Crystal & Space group & Method & Enthalpy of formation [eV per atom] \\
\hline
GeSi$_6$C$_6$Sn & R3m & SevenNet-0 (machine-learned potential) & 0.10 \\